Within r2SCAN-D4/SMD//B3LYP-D4, In-P bond oxidation by H2O2 + H3O⁺ (aqueous, In(OH)2(H2O)-PH2 cluster as a model for InP) (3 further explicit waters, etchant at 1 mol/L, its parts already together, multistep oxidation) (remark: this method missed its lab check; includes the metal's uptake of water; the metal may hold too few waters) is found to have a G_rel of the 4th TS (In–P bond-breaking step, 25 °C, separated reactants as reference) of -332.2 kJ mol⁻¹ and a Gibbs free energy change from the separated reactants to the product complex at 25 °C of -375.1 kJ mol⁻¹.
the aqueous oxidation of the Ge-Si bond of Ge(OH)3-SiH3 (a cluster model of SiGe) by H2O2 (3 further explicit waters, etchant at 1 mol/L, multistep oxidation) was studied in LC-ωPBE-D3(BJ)/SMD//B3LYP-D4 (remark: this method missed its lab check; in ωB97M-V/SMD it lies below a neighboring minimum, so is no barrier from that side), where its Gibbs free energy of TS4 (Si–O cleavage and H transfer) relative to the separated reactants at 25 °C equals 48.7 kJ mol⁻¹.
Within ωB97M-V/SMD//B3LYP-D4, the aqueous cleavage of the Ge-O bond of Ge(OH)3-OSiH3 (a cluster model of SiGe's oxide) by NH3 (3 further explicit waters, etchant at 1 mol/L, associative path) (remark: this method missed its lab check; in ωB97M-V/SMD it lies below a neighboring minimum, so is no barrier from that side) is found to have a G_rel of the 4th TS (Ge–O bond-breaking step, 25 °C, separated reactants as reference) of 44.9 kJ mol⁻¹.
Within LC-ωPBE-D3(BJ)/SMD//B3LYP-D4, the aqueous cleavage of the Sn-O bond of Sn(CH3)(OH)2-OSn(OH)2CH3 (a cluster model of a tin-oxo resist) by HF (3 further explicit waters, etchant at 1 mol/L, a path on which the metal first binds the new group) (remark: this method missed its lab check; no saddle was found, so a constrained structure stands in for it; includes the metal's uptake of water; the metal may hold too few waters; forms with a further bridge, which can be much lower, were left out) is found to have a G_rel of the 4th TS (Sn–O bond-breaking step, 25 °C, separated reactants as reference) of 0.1 kJ mol⁻¹.
the H2SO4-assisted Si-O hydrolysis step in aqueous etching of SiO2 (modeled by the SiF3-OSi(OH)3 cluster) (3 further explicit waters, etchant at 1 mol/L, its parts already together, associative path) was studied in LC-ωPBE-D3(BJ)/SMD//B3LYP-D4 (remark: this method missed its lab check; the vibrations don't confirm a saddle), where its G_rel of the 4th TS (Si–O bond-breaking step, 25 °C, separated reactants as reference) equals 46.7 kJ mol⁻¹.
Within LC-ωPBE-D3(BJ)/SMD//B3LYP-D4, the aqueous cleavage of the Si-N bond of Si(NH2)2(OH)-NHSiH3 (a cluster model of silicon nitride) by H2O2 (keeping its O-O bond) (3 further explicit waters, etchant at 1 mol/L, associative path) (remark: this method missed its lab check) is found to have a G_rel of the 4th TS (Si–N bond-breaking step, 25 °C, separated reactants as reference) of 39.3 kJ mol⁻¹ and a Gibbs free energy change from the separated reactants to the product complex at 25 °C of -31.8 kJ mol⁻¹.
acid hydrolysis of the Si–O bond in the SiO2 cluster model SiF3-OSi(OSiH3)3 by aqueous H3O⁺ (3 further explicit waters, etchant at 1 mol/L, associative path) was studied in PBE0-D3(BJ)/SMD//B3LYP-D4 (remark: this method missed its lab check; probably too high, as the hydronium must stay beside the bond), where its G_rel of the 4th TS (Si–O bond-breaking step, 25 °C, separated reactants as reference) equals 67.9 kJ mol⁻¹ and its Gibbs free energy change from the separated reactants to the product complex at 25 °C equals 47.9 kJ mol⁻¹.
the aqueous cleavage of the Si-N bond of SiF3-N(SiH3)2 (a cluster model of silicon nitride) by F⁻ (3 further explicit waters, etchant at 1 mol/L, associative path) was studied in r2SCAN-D4/SMD//B3LYP-D4 (remark: this method missed its lab check), where its G_rel of the 4th TS (Si–N bond-breaking step, 25 °C, separated reactants as reference) equals -33.6 kJ mol⁻¹ and its Gibbs free energy change from the separated reactants to the product complex at 25 °C equals -58.7 kJ mol⁻¹.